Computed values

- monoclinic ZrO₂ (P21/c) (101) surface, Δμ_H2O = -1.5 eV relative to a free H2O molecule at 0 K, lowest-energy termination found: r2SCAN+rVV10 (remark: this method missed its lab check) γ_surf 1.59 J/m2
- 2H-MoTe₂ (P63/mmc) with a substitutional N_Te density of 4.1×10²⁰ cm⁻³ (1.56% of the Te sublattice), layered bulk, periodic dopants (q = 0), undoped r2SCAN+rVV10 cell, w/o SOC: TASK on r2SCAN+rVV10 geometries (remark: not checked against measurements; its carriers are neither clearly free nor bound; the valence band edge is ill-defined) calculated ⟨E⟩ − E_v of the majority-spin impurity band in the bandgap 0.12 eV, calculated E_min − E_VBM for the majority-spin impurity band in the gap 0.08 eV, calculated majority-spin in-gap impurity band maximum above the valence band edge 0.15 eV, occupied fraction of the impurity-derived majority-spin gap states 97 %, degree of localisation on N of the majority-spin impurity band in the gap 7 %, fraction of the majority-spin in-gap impurity band localized on the nearest neighbors of N 15 %
- alpha-Al2O3 [R-3c], Hf on Al's site next to Hf on Al's site, charge -1, spin 1/2, about Ci symmetry, nucleus: Al with 6 O at 1.83 to 1.99 Å, 3.23 Å from the atom with the most spin, mean of 2 alike: PBEsol on HSE06 geometries ²⁷Al quadrupolar coupling constant -3.98 MHz, Voronoi atomic spin population ρ 0.008 electrons
- wurtzite GaN [P63mc], As on N's site next to Sc on Ga's site, charge +2, spin 1, about Cs symmetry, nucleus: N with 4 Ga at 1.91 to 1.97 Å, 3.24 Å from the atom with the most spin, mean of 2 alike: DFT-HSE06 l = 1 component of the spin population in the atom's PAW sphere 0.070 electrons
- excess Zr atom in non-crystalline HfO₂, midgap Fermi level: DD-PBE0 on r2SCAN geometries (remark: not checked against measurements; a learned potential made the glass) ground-state charge state 4 e
- reaction [Co(H₂O)₆]²⁺ + C₆H₁₂NO₄⁻ ⇌ [Co(C₆H₁₂NO₄)(H₂O)₂]⁺ + 4 H₂O in aqueous solution, ligand, in any protonation state: bicinate: r2SCAN-D4/SMD//B3LYP-D4 with 12 explicit outer waters (remark: the same calculation in ωB97M-V/SMD missed its lab check; the method's mean absolute error on like measurements is 2.9 log units) log10 K_assoc at T = 25 °C 12.3
- reaction AlH2(Me-amd)* → AlH2* + Me-amd* on Al-terminated Ni2Al3(10-11), Me-amd: N,N'-dimethylacetamidinate: r2SCAN+rVV10//rev-vdW-DF2 (remark: this method puts whole depositions too far uphill) reaction energy for separately adsorbed reactants and products 0.11 eV
- V_O + 2H defect close to the HfO₂/GaN(0001) interface, interface 1 between GaN (Ga face, (0001)) and amorphous HfO₂, 0.8 Å into the HfO₂: DFT-r2SCAN (remark: one site in one model; this method missed its lab check) bond length O-H (q = +2) 1.013 angstrom, O-H stretch harmonic vibrational frequency in the +2 charge state 2722 cm⁻¹, O-H stretching-mode wavenumber including anharmonicity, charge state +2 2125 cm⁻¹, harmonic O-D stretch wavenumber at charge state +2 1982 cm⁻¹, anharmonic O-D stretch wavenumber at charge state +2 1678 cm⁻¹
- Be/Zr co-doped rocksalt AlN with 4.17% Be and 4.17% Zr on the cation sites, fully relaxed Al₄₄Be₂Zr₂N₄₈ supercell, one special quasi-random structure: DFT-r2SCAN (remark: not checked against measurements) lattice constant a 4.073 angstrom
- W-for-Ni substitution at the Σ5 (210)[001] STGB of fluorite NiSi₂, solute coverage of one atom per 1.30 nm²: DFT-r2SCAN (remark: not checked against measurements; the cut leaves faces that lie above the crystal's plain ones) change in ideal work of separation per segregant atom, Rice-Wang thermodynamic model, segregant remaining at its as-fractured site (negative if embrittling) 1.30 eV, change in ideal work of separation per area, solute remaining where cleavage leaves it 0.16 J/m2, E_seg^FS (substitutional in bulk NiSi₂ → as-cleaved surface site, negative = bound) -0.42 eV
- a-InGaZnO (In:Ga:Zn = 3:1:1), O atom (bonded to 3 In and 1 Ga; 3.45 Å from the defect) at an O vacancy holding one H (charge +1; as H on metal; the missing O was bonded to 2 In, 1 Ga and 1 Zn; nearest metals Ga at 1.7 Å, In at 2.2 Å, In at 2.3 Å, Zn at 2.7 Å and Ga at 3.2 Å): DFT-r2SCAN (remark: such values missed their lab check; a learned potential made the glass; includes a lasting rearrangement of the glass) nuclear quadrupole coupling constant C_Q of ¹⁷O -1.85 MHz, η_Q 0.35
- SiH3SiH2SiH2 adsorbed on Co/Si-terminated CoSi(100) precovered with 3.4 CH2CHCH2 per nm², 1.17 nm² cell: rev-vdW-DF2 (remark: this method missed its lab check on clean surfaces; the layer rearranges into a higher form than its reference, and a lower one may exist) formation energy relative to SiH₄(g) and H₂(g) -1.25 eV
- amorphous SiO₂ bearing 2.1 trimethylsiloxy (OSiMe3) groups and 2.1 OH per nm², O atom (in C11H20O2; bonded to H and C; donating an H bond to O) of reacted 2,2,6,6-tetramethyl-3,5-heptanedione (enol) (turned into C12H23O2 (with CH3 from the slab, on Si)), adsorbed at an areal density of 0.69/nm²: PBEsol ΔSCF on r2SCAN+rVV10 geometries (remark: not checked against measurements; one small patch, and a learned potential made the glass; the surface is metastable, as it has a lower form; other products may be lower) core-level O 1s binding-energy shift (relative to O bonded to H and C in gaseous Hthd) -0.96 eV
- pristine Au(111), ordered monolayer of the thiol C11H22S (R-SH → RS* + ½ H2, R = undec-10-enyl), coverage 4.58 molecules nm⁻², 1 per surface cell: rev-vdW-DF2 (remark: this kind of calculation missed its lab check; without the metal adatoms that real thiolates bind; such tilts were far too large; without the herringbone reconstruction) cant angle of the chains from the surface normal 38 degrees
- a-InGaZnO (In:Ga:Zn = 3:2:1), 12 Zn atoms, melt-quench model no. 3, without defects: DFT-r2SCAN (remark: not checked against measurements; a learned potential made the glass) mean Zn 1s core-level binding-energy shift in the initial-state approximation for the 9 sites bonded to 4 O, with respect to the mean of all Zn sites 0.05 eV, mean Zn 1s core-level binding-energy shift in the initial-state approximation for the 3 sites bonded to 5 O, with respect to the mean of all Zn sites -0.14 eV
- non-crystalline Ga-Zn oxide of metal composition Ga:Zn = 1:1, O atom (bonded to 3 Ga; 3.79 Å from the defect) at an O vacancy (charge 0; the missing O was bonded to 1 Ga and 2 Zn; nearest metals Ga at 1.5 Å, Zn at 1.8 Å, Zn at 2.1 Å, Ga at 2.8 Å and Ga at 3.3 Å): DFT-r2SCAN (remark: not checked against measurements; a learned potential made the glass; with the core hole its sign may differ) O 1s binding energy shift in the initial-state approximation, relative to the O mean in the pristine film -0.22 eV, O 1s BE shift (initial state only, same atom, defective minus pristine) 0.00 eV